DFT results

We ran r2SCAN+rVV10 on monolayer AlS (GaSe type) on monolayer HfS₂, antiparallel-stacked, AbC BaaB (stacking written from the bottom layer up, anion sites capitalized, lattice mismatch fully accommodated by strain) (remark: not checked against measurements) and found that its energy relative to AbC AccA stacking is 10.19 meV per unit cell, its distance from the top atomic plane of the lower layer to the bottom atomic plane of the upper layer is 3.209 Å, its electrostatic potential difference (vacuum above minus vacuum below) is 17.0 mV, its interlayer shear phonon frequency with the layers treated as rigid is 14.6 cm-1, its rigid-layer breathing mode frequency is 34.5 cm-1 and its net electron gain of the top layer from the bottom layer is -0.35 ×10¹² cm⁻². When a Ga atom occupying an In lattice site complexed with a Mg atom occupying an In lattice site in bixbyite indium oxide (charge 0, spin 1/2, on the In site with 6 O at a mean 2.18 Å and the In site with 6 O at a mean 2.19 Å, about C1 symmetry, nucleus: In with 5 O at 2.11 to 2.20 Å, 2.57 Å from the atom with the most spin) is calculated with r2SCAN on HSE06 geometries (remark: a lower, rearranged state exists), the e²Qq/h of ¹¹⁵In is -131 MHz and the atomic spin population (Voronoi partitioning) is -0.004 electrons. When gaseous LaH(OEt)2 (name: diethoxohydridolanthanum) is calculated with r2SCAN-D4//ωB97X-D3(BJ) (remark: not checked against measurements), the IP_vert is 7.66 eV, the AIE (cation rearranges) is 6.70 eV, the vertical EA is 0.53 eV, the adiabatic electron affinity is 0.59 eV and the vertical detachment energy (VDE) of the anion is 0.68 eV. When the reaction Co(iPr-amd)2* → Co(iPr-amd)* + iPr-amd* on Si-terminated CoSi2(111) precovered with 4.0 I per nm² (1.49 nm² cell, iPr-amd: N,N'-diisopropylacetamidinate) is calculated with harmonic transition-state theory on r2SCAN+rVV10//rev-vdW-DF2 (remark: the same calculation in rev-vdW-DF2 missed its lab check on clean surfaces' barriers; a lower path may have been missed; any barrier to entering the layer is left out; may be too fast, as any rise to the separated fragments isn't counted; may be bound too weakly, as this method favours another spin), the log10 of the reactive uptake coefficient at 300 °C, excluding site blocking by the layer is -8.0. We ran r2SCAN+rVV10 on a Ga dangling bond with two As and one O back-bond near the Al₂O₃/Ga-terminated GaAs(001) interface (0.8 Å into the GaAs from interface 1, the upper cation-terminated (001) face of GaAs against Al2O3, total charge 0, reaction: among the atoms of Ga-H + HF, a step that breaks Ga-H, Al-O, Al-O, O-Al and F-H and forms Ga-O, O-Al, O-Al, Al-F, Al-F, Al-O, Al-O and H-H) (remark: one path at one site in one model; the start is hardly a minimum; the products have a lower arrangement; not checked against measurements) and found that its energy of reaction (final minus initial state) is -1.38 eV. When diffusion of subsurface O toward the Al-terminated NiAl(100) surface (O coverage 1.5 nm⁻², lowest-energy subsurface site (depth ≤ 2.15 Å) → lowest-energy adsorption site) is calculated with r2SCAN+rVV10 on rescaled rev-vdW-DF2 geometries (remark: not checked against measurements; run without spin, though it may be magnetic), the energy barrier for the entire pathway, neglecting zero-point vibrational energy is 0.58 eV. We ran r2SCAN on an O atom (bonded to 3 In and 1 Zn; 3.08 Å from the defect) at an O vacancy (charge 0; the missing O was bonded to 1 In and 2 Zn; nearest metals Zn at 1.7 Å, In at 1.8 Å, Zn at 2.4 Å, In at 3.5 Å and In at 3.5 Å) in In-Zn-O in the amorphous phase (In:Zn at. ratio 2:1) (remark: such values missed their lab check; a learned potential made the glass; includes a lasting rearrangement of the glass) and found that its C_Q(¹⁷O) is 3.50 MHz and its EFG tensor asymmetry is 0.48. When a 3-atom Nb cluster on monolayer MoTe2 (lowest flat-lying form) is calculated with r2SCAN+rVV10, the shortest Nb-Nb distance in the cluster is 2.48 Å, the minimum distance to surface Te atoms is 2.69 Å, the Q_Bader of the cluster is 1.39 e, the ms of the cluster (Hirshfeld, net) is 0.9 μB and the binding energy of the cluster to the surface, relative to the free cluster in the same frozen geometry (positive if bound) is 4.02 eV.